Computed values

Q: What does HSE give for a (110)-oriented double perovskite Ba2ZnMoO6 surface (top layer 2 O, then Ba2ZnMoO2, from the bulk band edges)?
A: The ionization energy is 7.0 eV.

Q: What does HSE give for a (110)-oriented spinel MgRh2O4 surface (top layer a half-occupied layer of O, then a half-occupied layer of Rh, a half-occupied layer of O and MgRhO2, from the bulk band edges)?
A: The ionization energy is 6.5 eV.

Q: What does HSE give for a (100)-oriented Al2SeO6 surface in Pnnm (top layer 2 O, then O, from the bulk band edges)?
A: The ionization energy is 9.4 eV.

Task: estimate the HSE result for the (10-11) surface of VFe4AlSi2 in R-3m (ending in Fe over Si, Fe and V, from the bulk band edges).
Answer: ionization energy 4.3 eV

Task: estimate the r²SCAN result for a (001)-oriented low-temperature monoclinic BaBiO3 surface in P21/c (top layer 2 O, then 2 Bi, from the bulk band edges).
Answer: ionization energy 4.7 eV

Q: What does HSE give for the (311) surface of GaMo4Te4Se4 in F-43m (ending in TeSe over Ga, from the bulk band edges)?
A: The ionization energy is 5.5 eV.

Q: What does HSE give for a (11-2)-oriented AgSnVO5 surface in C2/c (top layer O, then O and AgVO, from the bulk band edges)?
A: The ionization energy is 8.4 eV.

Q: What does HSE give for the (110) facet of Y2VO4(PO4) in I-4m2 (top layer 2 O, then YP, from the bulk band edges)?
A: The ionization energy is 8.7 eV.

Q: What does HSE give for a (011)-oriented C8H12Cu2O8P2 surface in P21/c (top layer a half-occupied layer of H, then 3 H, from the bulk band edges)?
A: The ionization energy is 6.4 eV.

Q: What does r²SCAN+U give for a (010)-oriented GaV2O6 surface in Cm (top layer GaV2O6, then GaV2O6, from the bulk band edges)?
A: The ionization energy is 5.5 eV.

Q: What does HSE give for a (010)-oriented C12H10Eu2O16 surface in P-1 (top layer O, then O and EuH, from the bulk band edges)?
A: The ionization energy is 7.9 eV.

Task: estimate the r²SCAN+U result for the (010) surface of Co3(BO3)2 in Pnnm (ending in O over half a plane of B, 2 O and 3 Co, from the bulk band edges).
Answer: ionization energy 8.0 eV

Q: What does r²SCAN+rVV10 give for a (001)-oriented defect chalcopyrite CdGa2Te4 surface (top layer a half-occupied layer of Ga, then 2 Te, from the bulk band edges)?
A: The ionization energy is 5.3 eV.

Q: What does r²SCAN give for a (010)-oriented MgH2Se2O8 surface in P21/c (top layer a half-occupied layer of O, then Se, O, a half-occupied layer of O, O, H, Mg, H, O, 2 O, O, Se, Se, O, 2 O and O, from the bulk band edges)?
A: The ionization energy is 10.2 eV.

Task: estimate the r²SCAN+U result for a (001)-oriented FeSnF4 surface in P-1 (top layer Sn, then 2 F, from the bulk band edges).
Answer: ionization energy 5.0 eV

Task: estimate the r²SCAN result for a (110)-oriented Sr3W2O9 surface in C2/c (top layer a half-occupied layer of O, then O, W, SrO, a half-occupied layer of O and SrO, from the bulk band edges).
Answer: ionization energy 6.7 eV

Q: What does HSE give for the (10-14) surface of LaCuO3 in R-3c (ending in O over LaCuO, from the bulk band edges)?
A: The ionization energy is 6.8 eV.

Task: estimate the HSE result for the (221) surface of Sc2CrF8 in C2/m (ending in F (out of ScF) over CrF (out of CrF2) and 2 F, from the bulk band edges).
Answer: ionization energy 5.8 eV

Task: estimate the HSE result for a (110)-oriented MgZnSi2P4 surface in I-4 (top layer P, then MgSi, from the bulk band edges).
Answer: ionization energy 5.7 eV

Task: estimate the HSE result for a (210)-oriented Mg6HfS8 surface in Fm-3m (top layer Mg2S2 (out of Mg2HfS4), then Mg4S4, from the bulk band edges).
Answer: ionization energy 6.3 eV

Q: What does r²SCAN give for a (001)-oriented YCuS2 surface in P212121 (top layer S, then YCu, from the bulk band edges)?
A: The ionization energy is 5.5 eV.

Q: What does HSE give for a (20-1)-oriented Na(CH4ON2)Cl·H2O surface in C2 (top layer H, then HCl, from the bulk band edges)?
A: The ionization energy is 7.7 eV.

Q: What does HSE give for a (010)-oriented CaVO3 surface in P-1 (top layer O, then VO, from the bulk band edges)?
A: The ionization energy is 7.4 eV.

Task: estimate the HSE result for a (31-2)-oriented ZnNi4O5 surface in C2/m (top layer ZnNi4O5, then ZnNi4O5, from the bulk band edges).
Answer: ionization energy 5.7 eV

Task: estimate the HSE result for the (110) surface of Ba2VSi2O8 in P4bm (ending in SiO over 2 O, from the bulk band edges).
Answer: ionization energy 6.3 eV

Task: estimate the r²SCAN+rVV10 result for the (001) surface of Mg2HgZnSe4 in I-42m (ending in half a plane of HgZn over 2 Se, from the bulk band edges).
Answer: ionization energy 6.3 eV

Q: What does r²SCAN give for a (001)-oriented stannite-type Ag2ZnSnS4 surface (top layer a half-occupied layer of Ag, then 2 S, from the bulk band edges)?
A: The ionization energy is 5.2 eV.

Task: estimate the HSE result for a (001)-oriented Ba3Al2As4 surface in Pnma (top layer Ba, then As, from the bulk band edges).
Answer: ionization energy 3.1 eV

Q: What does r²SCAN give for the (211) surface of MgIn2S4 in Fd-3m (ending in half a plane of In2S4 over S, from the bulk band edges)?
A: The ionization energy is 7.5 eV.

Task: estimate the HSE result for a (010)-oriented Na3SbO4 surface in P2/c (top layer Na, then Na and 2 O, from the bulk band edges).
Answer: ionization energy 5.8 eV

Q: What does HSE give for a (001)-oriented Ag2SeO4 surface in Fddd (top layer 2 O, then Ag2Se, from the bulk band edges)?
A: The ionization energy is 7.5 eV.

Q: What does r²SCAN give for the (10-1) facet of spurrite Ca5Si2O8(CO3) (top layer 2 Ca, then CaO2, from the bulk band edges)?
A: The ionization energy is 5.0 eV.